DFT results

rVV10 gives a sheet of Ga4TeS3 in Cm (1 layer) (remark: doubtful) a CBM depth below vacuum of 4.16 eV.
PBEsol gives a neutral Ru antisite on the Al site in RuCuAl$_{4}$ intermetallic in No. 123 (24-atom cell, from the pure elements) a ΔE$_{f}$ of 1.19 eV.
PBEsol gives a neutral Fe-site vacancy (V_Fe) in DyFe₄Cu₃O₁₂ in Im3̄ (40-atom cell, from the pure elements) a ΔE$_{f}$ of 3.59 eV.
optB88-vdW gives a (100) slab of aluminum oxide (Al$_{2}$O$_{3}$) in No. 36 (14.6 Å film) a calculated minimum direct band gap of 2.130 eV. In experiments on bulk Al2O3 (α, R-3c), the band gap is 8.7 eV (single crystal).